Computed values

crystal	space group	system	functional	remark	result
Cl₆LiRbTe	P312	(112̄0) slab, film thickness 9.9 Å	rev-vdW-DF2	-	calculated energy band gap 1.81 eV
Hf₃S₂Se₆Zr	P3m1	bromine-for-sulfur substitution (site 1 of 2), site fraction 1/8	Hartree-Fock	doubtful: the run may have ended in a false, metastable or unconverged electronic or spin state	calculated largest spacing between adjacent energy levels near the Fermi level 3.199 eV; calculated energy of the lowest unoccupied state relative to the highest occupied state 0.000 eV
AuC₂SV₄	P6̄m2	-	r2SCAN+D3(BJ)-ATM	-	DOS within ~0.2 eV of E_F 0.668 states/eV per atom
BaFeIO₆	P312	-	DFT-PBEsol	not the ground state	E_f -1.36 eV/atom